Simulation summary

* one Cd atom on free-standing graphene with a single C vacancy, where it lands, in a periodic sheet of 71 atoms: r²SCAN+rVV10 work function (on the atom's side) 4.27 eV
* AlH(N(CH3)2)2 adsorbed on Al/Rh-terminated RhAl(110): RPBE//rev-vdW-DF2 (remark: the same calculation in rev-vdW-DF2 missed its lab check on binding energies) harmonic free energy of adsorption at 10 Pa (200 °C) -0.32 eV, harmonic free energy of adsorption at 10 Pa (300 °C) -0.01 eV, harmonic free energy of adsorption at 10 Pa (400 °C) 0.29 eV
* 4H-silicon carbide, O interstitial complexed with a Cl atom occupying a C lattice site, energetically preferred configuration in each charge state: DD-r²SCAN (remark: not checked against measurements) lowest principal value of the elastic dipole (positive if it expands the crystal) (charge +1, Fermi level at the valence band top) 18.8 eV, middle principal value of the elastic dipole (positive if it expands the crystal) (charge +1, Fermi level at the valence band top) 26.6 eV, highest principal value of the elastic dipole (positive if it expands the crystal) (charge +1, Fermi level at the valence band top) 35.8 eV
* chlorine incorporated in place of oxygen in the amorphous InGaZnO4 network, O site originally coordinated by Ga (1.92 Å) and three Zn (1.94, 1.99, 2.06 Å), E_F at the CBM, referenced to ½Cl2 and ½O2: DD-PBE0 (remark: a learned potential made the glass; not checked against measurements; one site in one model) formation energy (charge +1) 2.04 eV, formation energy (charge -1) 3.64 eV
* Mo(CO)6-treated amorphous TiO2 (4.1 OH/nm², Mo(CO)5 adsorbed, CO released), reaction Mo(CO)5* + H2 → Mo(CO)5(H2) (which leaves the surface), 1.46 nm² slab cell, gas phase at 10 Pa: transition-state theory on r²SCAN+rVV10 (remark: not checked against measurements; one patch of a glass that a learned potential made) log10 of the rate constant of desorption of the gaseous product in s⁻¹ (250 °C) 12.3, log10 of the reaction probability per collision (250 °C) -8.4
* aqueous conversion of [Cr(C2H4O7P2)(H2O)4]⁻ (octahedral, quartet, ligand bound by 2 phosphoryl O, protonated at alcohol O) to [Cr(C2H4O7P2)(H2O)3]⁻ (octahedral, quartet, ligand bound by 1 alcohol O and 2 phosphoryl O, protonated at phosphoryl O), balanced by liquid water; ligand, in any protonation state: 1-hydroxyethane-1,1-diphosphonate: LC-ωPBE-D3(BJ)/SMD//B3LYP-D4 with no outer waters (remark: not checked against measurements) standard Gibbs energy change at 25 °C 1.8 kJ/mol
* a-In–Ga–Zn–O with cation ratio In:Ga:Zn = 3:1:2, O atom (bonded to 3 In and 1 Zn; 3.60 Å from the defect) at an O vacancy (charge 0; the missing O was bonded to 2 In and 1 Ga; nearest metals In at 1.7 Å, In at 1.9 Å, Ga at 2.3 Å, In at 3.3 Å and In at 3.7 Å): HSE06 on r²SCAN geometries (remark: such values missed their lab check; a learned potential made the glass; it may ionize in a larger cell) quadrupole coupling C_Q of ¹⁷O 3.76 MHz
* ligand redistribution SiH2Cl2(g) + AlI3(g) → SiH2ClI(g) + AlClI2(g): ωB97X-D3(BJ) Si-Cl distance (reacting bond in the first reactant) 2.04 Å, Si-Cl Mayer bond order (reacting bond in the first reactant) 1.18, Hirshfeld charge on the Si in the first reactant 0.35 e, Al-I distance (reacting bond in the second reactant) 2.43 Å, Al-I Mayer bond order (reacting bond in the second reactant) 1.29, Hirshfeld charge on the Al in the second reactant 0.35 e